Calculated properties

Calculations on Al(CH3CH(CH2)CH3)_ads + H_ads → Al_ads + CH3CH(CH3)CH3_ads on a NiAl(110) slab with a mixed Al/Ni top layer with RPBE//rev-vdW-DF2 (remark: this method puts whole depositions too far uphill) yield a ΔEr (each adsorbed species calculated separately) of 0.60 eV.
Calculations on the reaction [C2H5O]* + MoO2Cl2 → Cl* + [C2H5O]MoO2Cl at a full inhibitor layer of ethanol (bound by EtOH + OH* → C2H5O* + H2O; 5.4 per nm²) on amorphous Al2O3 surface with an OH density of 7.2 nm⁻² (1.11 nm² surface unit cell) with HSE06-D3(BJ)//r2SCAN+rVV10 (remark: not checked against measurements; one patch of a glass that a learned potential made; the separated products may be too high; the slab has a lower form) yield a ΔE_rxn (separated reactants → separated products) of -0.10 eV.
Calculations on the reaction Rh(acac)2* + O* → Rh(acac)* + CH3C(O)2CHC(CH3)O* on Rh(211) (acac: acetylacetonate) with RPBE//rev-vdW-DF2 (remark: this method puts whole depositions too far uphill) yield a ΔEr (each adsorbed species calculated separately) of 1.02 eV.
With rev-vdW-DF2, we obtain for dissociation of adsorbed CH2OH into CHOH* and H* on Al-terminated RuAl(100) (remark: not checked against measurements) a ΔEr (each adsorbed species calculated separately) of 1.11 eV.
Calculations on N(CH3)2* dissociation to CH3NCH2* + H* over the Ru/Si-terminated CsCl-type RuSi(110) slab with rev-vdW-DF2 (remark: not checked against measurements) yield a ΔEr (each adsorbed species calculated separately) of 0.12 eV.
With RPBE//rev-vdW-DF2, we obtain for CH2CCH* dissociation into CH2C* and CH* on the Al/Sc-terminated Al3Sc(111) surface (remark: not checked against measurements) a ΔEr (each adsorbed species calculated separately) of 0.33 eV.
Calculations on the reaction O-H* + HfCp(NMe2)3 → O-Hf(NMe2)3* + CpH (HfCp(NMe2)3 = (cyclopentadienyl)tris(dimethylamido)hafnium) on amorphous SiO2 surface with an OH density of 4.1 nm⁻² (1.45 nm² surface unit cell) with HSE06-D3(BJ)//r2SCAN+rVV10 (remark: not checked against measurements; includes a surface proton's move; one patch of a glass that a learned potential made; the slab has a lower form) yield an adsorbed-product state energy with respect to the isolated reactants of -1.14 eV, a ΔE_rxn (separated reactants → separated products) of -0.76 eV and an energy required to desorb the gaseous product of 0.38 eV.
Calculations on the ligand transfer F* + CCl4 → Cl* + CFCl3, which hands Cl to a top Ga atom (originally bonded to 3 F and 2 O) on fluorinated β-Ga2O3(010), with 11.6 F per nm² (1.37 nm² cell) with ωB97M-V//r2SCAN+rVV10 (remark: not checked against measurements; the ligand ends on another atom; the surface is metastable, as it has a lower form) yield a ΔE_rxn (separated reactants → separated products) of -0.59 eV.